According to MACE-MPA-0 (machine-learned potential), tetragonal RhCo₆Pt in P4/mmm, No. 123 (remark: without LO-TO splitting) has a highest-frequency Γ mode without LO–TO splitting of 213 cm-1.
At the PET-OMat-S (machine-learned potential) level, NaBaCoH6 in F-43m (remark: without LO-TO splitting) shows a highest-frequency Γ mode without LO–TO splitting of 1788 cm-1.
According to SevenNet-l3i5 (machine-learned potential), tetragonal V₆WCr in P4/mmm, No. 123 (remark: without LO-TO splitting) has a highest-frequency Γ mode without LO–TO splitting of 246 cm-1.
At the PBEsol level, tetragonal Nb₅WV₄ in P4/mmm, No. 123 (remark: without LO-TO splitting) shows a highest-frequency Γ mode without LO–TO splitting of 250 cm-1.